{"compound": "ZnGaAlS2O2", "space_group": "C2", "system": "+1% biaxial strain in the (001) plane", "method": "GGA-PBEsol", "softest optical mode frequency at q = 0 (negative if unstable) [1/cm]": 105.8}
{"compound": "Al4N3P", "space_group": "Pm, no. 6", "system": "-1.5% (001) biaxial strain", "method": "r²SCAN", "softest optical mode frequency at q = 0 (negative if unstable) [1/cm]": 164.8}
{"compound": "CaBiO2Cl", "space_group": "Cmcm, no. 63", "method": "GGA-PBEsol", "softest optical mode frequency at q = 0 (negative if unstable) [1/cm]": 60.18, "mean high-frequency relative permittivity": 4.463, "polarization-averaged long-wavelength refractive index": 2.113}
{"compound": "Ti3Co", "space_group": "Immm, no. 71", "system": "shear strain of +1.5% between the [100] and [001] directions", "method": "CHGNet 0.3.0 (machine-learned potential)", "softest optical mode frequency at q = 0 (negative if unstable) [1/cm]": -36.79}